FePdB (Cm); MACE-MPA-0 (machine-learned potential); Voigt–Reuss–Hill shear modulus: 69.45 GPa; Young's modulus E in the Hill approximation: 187.8 GPa
Si3N4 (Fd-3m), fixed Ge3N4 cell; PBE; Voigt–Reuss–Hill shear modulus: 142.1 GPa; Young's modulus E in the Hill approximation: 295.4 GPa; C11: 216.5 GPa; C12: 52.01 GPa; C44: 204.9 GPa; vs observed: unstrained Si3N4 (phase not stated): Young's modulus = 300 GPa (ceramic, hot pressed); unstrained Si3N4 (β, P63/m): shear modulus = 122 GPa (ceramic, hot-pressed, directional average)